Calculated properties

Li2ZrSe3 (C2/m) | PET-OMAD-S (machine-learned potential) | formation enthalpy -1.34 eV per atom